InSr2Li3O4 (R3m) was studied in r²SCAN, where its volume equals 14.6 Å³ per atom.

InLaN2 (R-3m) was studied in r²SCAN, where its volume equals 15.4 Å³ per atom.

Ca3CdO8 (R-3) was studied in r²SCAN, where its volume equals 13.0 Å³ per atom.

HgBaRbAs (F-43m) was studied in r2SCAN+rVV10, where its volume equals 32.9 Å³ per atom.

Within r2SCAN+rVV10, Pb2AgLi3Te4 (P3m1) is found to have a volume of 27.6 Å³ per atom.

Within HSE, PtBaO3 (Pnma) is found to have a volume of 15.5 Å³ per atom.

Within vdW-DF-cx, PbS2 (P-3m1) is found to have a volume of 22.3 Å³ per atom.

Within r²SCAN, ZnCu2SiSe2S2 (C2) is found to have a volume of 19.4 Å³ per atom.

BeZnCuAg3Si2Se7S (P1) was studied in r²SCAN, where its volume equals 22.0 Å³ per atom.

ZnRh2Th (P4/mmm) was studied in GGA-PBEsol, where its volume equals 17.3 Å³ per atom.

Within HSE, CuMg30AlO32 (P4/mmm) is found to have a volume of 9.3 Å³ per atom.

Within r2SCANh, LuNb3O6 (P63/mcm) is found to have a volume of 12.4 Å³ per atom.